First-principles data

With LDA, we obtain for a 2D sheet of Sn2HfSe6 (space group C2/m) (1L) an ionization energy of 6.08 eV. With PBE, we obtain for HfSnS4 (space group Imma) an electron effective mass m* of 0.18 m₀. With PBE, we obtain for the (110) surface plane of FeSbO4 (space group I41md) (7.1 Å thick layer) (remark: doubtful: the gap is so narrow that the bands may be crossed or inverted) a calculated band gap Eg of 0.13 eV. With vdW-DF2, we obtain for Hg substituting for Ga (site 6 of 8) in Ga4Se3S (space group P3m1) (1 in 24) (remark: doubtful) a total magnetic moment per cell of 0.001 Bohr magnetons and a highest spin magnetic moment among all atomic sites of 0.000 Bohr magnetons. Calculations on a 2D sheet of GeSb2SeTe3 (space group R3m) (1L) with LDA (remark: doubtful: it includes the strain energy of another functional's geometry) yield a formation enthalpy of -0.06 eV atom⁻¹. With PBEsol, we obtain for a 2D sheet of AlP an average distance from each atom to its closest neighbor of 2.267 Å, a thickness t measured between outermost atomic centres of 0.000 Å and an avg. distance from Al to its 3 NNs of 2.267 Å. Calculations on neutral B at an interstitial site (B(i)) in MoN (space group P63/mmc) (periodic cell with 32 atoms) with r2SCAN yield a density of states within about 0.4 eV of the Fermi energy of 0.420 states/eV per atom. Calculations on cubic WO3 with HSE06@PBE yield a calculated band gap Eg of 2.19 eV. Experimentally, WO3 (γ, monoclinic I) has a band gap of 2.6 eV (298 K).